Simulation summary

When a (110)-oriented surface of monoclinic Cu2SiTe2Se (space group Cc, #9) is calculated with r2SCAN+rVV10, the surface energy is 0.46 J/m^2.
We ran r2SCAN on a (110)-oriented surface of monoclinic CsGaS3 (space group P2_1/c, #14) and found that its ionisation energy is 4.65 eV.
We ran derived from AMSET without the carriers' screening of phonons (r2SCAN's bands fitted to HSE06's, with spin-orbit coupling), and from the phonons' Boltzmann equation (r2SCAN+rVV10) on ottemannite tin sesquisulfide (space group Pnma, #62) and found that its ZT_max (n-type, T = 600 K, κph scaled from 300 K) is 0.695.
When tetragonal BaLa2Sc2O7 (space group P4_2/mnm, #136) is calculated with HSE06, the calculated Eg (direct) is 5.38 eV.